* triclinic Ba2MnN3 in P-1: BEEF-vdW (remark: doubtful: it includes the strain energy of another functional's geometry) formation energy from the elements -0.73 eV per atom
* orthorhombic AgPS in Pnma: HSE06 hybrid DFT formation energy from the elements -0.16 eV per atom
* Ti4CrS4 in I4/m: r2SCAN meta-GGA formation energy from the elements -1.33 eV per atom
* monoclinic Mg2TaN3 in C2/c: DFT-LDA (remark: doubtful: it includes the strain energy of another functional's geometry) formation energy from the elements -1.39 eV per atom
* Mg2Sc2Nb in I4/mmm: DFT-LDA (remark: doubtful: it includes the strain energy of another functional's geometry) formation energy from the elements 0.04 eV per atom
* MoTaS2Se2 in P-6m2: optB88-vdW (remark: doubtful: it includes the strain energy of another functional's geometry) formation energy from the elements -0.97 eV per atom
* trigonal PtIrCu2Al6 in P3m1: DFT (PBEsol) formation energy from the elements -0.59 eV per atom
* tetragonal KTl2TaSe4 in I-42m: DFT (PBEsol) formation energy from the elements -0.70 eV per atom
* trigonal TiPtTe4 in P-3m1: optB88-vdW (remark: doubtful: it includes the strain energy of another functional's geometry) formation energy from the elements -0.48 eV per atom
* YGaN2 in P-3m1: MACE-MPA-0 (machine-learned potential) formation energy from the elements -0.73 eV per atom
* tetragonal Fe7Pt3PdNi3 in P4mm: r2SCAN meta-GGA formation energy from the elements -0.18 eV per atom
* orthorhombic MgZr3O in Cmcm: HSE06 hybrid DFT formation energy from the elements -1.09 eV per atom
* tetragonal Ti2RuNi2Al5 in P4/mmm: r2SCAN meta-GGA formation energy from the elements -0.60 eV per atom
* orthorhombic ScFeCo in Imma: GAM (remark: doubtful: it includes the strain energy of another functional's geometry) formation energy from the elements -0.12 eV per atom
* hexagonal Hf4GaGeSi2 in P-6m2: OFR2 formation energy from the elements -0.47 eV per atom
* C4H6N2Se3 in P21/c: PBEsol+D3(BJ) (remark: doubtful: it includes the strain energy of another functional's geometry) formation energy from the elements 0.11 eV per atom
* monoclinic Hf5MoC4N2 in C2/m: r2SCAN meta-GGA formation energy from the elements -1.31 eV per atom
* orthorhombic Co3Ni7 in Amm2: r2SCAN meta-GGA (remark: doubtful: it includes the strain energy of another functional's geometry) formation energy from the elements -0.01 eV per atom
* tetragonal Tl2TeCl4Br2 in I4/mmm: PET-OMAD-S (machine-learned potential) formation energy from the elements -0.78 eV per atom
* Au2In4Sb in I4mm: DFT-LDA (remark: doubtful: it includes the strain energy of another functional's geometry) formation energy from the elements -0.01 eV per atom
* Mg2ScVO6 in R3: r2SCAN meta-GGA formation energy from the elements -3.06 eV per atom
* orthorhombic Na2TlInI4 in Imma: SCAN (remark: doubtful: it includes the strain energy of another functional's geometry) formation energy from the elements -1.13 eV per atom
* tetragonal VNbO4 in I-4m2: DFT (PBEsol) formation energy from the elements -2.56 eV per atom
* Li5PSe in P4/mmm: MS2 formation energy from the elements -0.96 eV per atom